Simulation summary

Within DFT-PBEsol, iron substituting for magnesium (Fe_Mg) in La₂MgN₂ (space group I4/mmm, no. 139) (1 in 5) is found to have an electronic density of states near the Fermi level (within about 0.4 eV) of 0.417 states/eV per atom, a DOS spin polarization near EF of -19.33 %, a net spin magnetization integrated over the cell of 2.089 μB and a maximum site-projected spin moment of 2.025 μB.

TaZr₃C₂ (space group P-3m1, no. 164) was studied in DFT-PBEsol, where its electronic density of states near the Fermi level (within about 0.4 eV) equals 0.772 states/eV per atom, its GH equals 49.93 GPa, its modulus of elasticity (Hill average) equals 134.4 GPa, its C11 equals 329.1 GPa, its C12 equals 64.92 GPa and its C13 equals 67.67 GPa.

PdIrMg₄Ge₂ (space group P-6m2, no. 187) was studied in DFT-PBEsol, where its electronic density of states near the Fermi level (within about 0.4 eV) equals 0.194 states/eV per atom, its GH equals 57.18 GPa, its modulus of elasticity (Hill average) equals 143.4 GPa, its C11 equals 211.7 GPa, its C12 equals 107.0 GPa and its C13 equals 31.35 GPa.

Scandium substituting for tantalum (Sc_Ta) (site 1 of 2) in Mo₁₃Ta₃ (space group Amm2, no. 38) (1 in 6) was studied in DFT-PBEsol, where its electronic density of states near the Fermi level (within about 0.4 eV) equals 0.548 states/eV per atom.

Within HSEsol, Sn₅InNi₃ (space group P6/mmm, no. 191) is found to have an electronic density of states near the Fermi level (within about 0.4 eV) of 0.445 states/eV per atom.

YLa₂P₂ (space group P4/mbm, no. 127) was studied in DFT (r2SCAN), where its electronic density of states near the Fermi level (within about 0.4 eV) equals 0.743 states/eV per atom.

Co substituting for Cu in Pt7Cu (space group Fm-3m) (1 in 4) was studied in DFT (r2SCAN), where its electronic density of states near the Fermi level (within about 0.4 eV) equals 1.062 states/eV per atom, its DOS spin polarization near EF equals -3.66 %, its net spin magnetization integrated over the cell equals 4.291 μB and its maximum site-projected spin moment equals 2.320 μB.

Within r2SCAN+SOC, neutral antisite tantalum on the molybdenum sublattice (Ta_Mo) (site 5 of 5) in Mo₁₄WTa (space group P4/mmm, no. 123) (32-atom cell) is found to have an electronic density of states near the Fermi level (within about 0.4 eV) of 0.505 states/eV per atom.

Cobalt substituting for vanadium (Co_V) in AlB2-type VB₂ (25% Co) was studied in DFT (r2SCAN), where its electronic density of states near the Fermi level (within about 0.4 eV) equals 0.433 states/eV per atom.

Within hybrid DFT (HSE06), neutral antisite silver on the copper sublattice (Ag_Cu) (site 2 of 3) in Cu₇Ag (space group Cmmm, no. 65) (32-atom cell) is found to have an electronic density of states near the Fermi level (within about 0.4 eV) of 0.218 states/eV per atom.

Within DFT-PBEsol, antimony substituting for tin (Sb_Sn) in NiAs-type CuSn (space group P6₃/mmc, no. 194) (1 in 16) is found to have an electronic density of states near the Fermi level (within about 0.4 eV) of 0.324 states/eV per atom.

A neutral scandium vacancy (V_Sc) in Ni₄PdSc (space group F-43m, no. 216) (24-atom cell) was studied in DFT (r2SCAN), where its electronic density of states near the Fermi level (within about 0.4 eV) equals 1.351 states/eV per atom.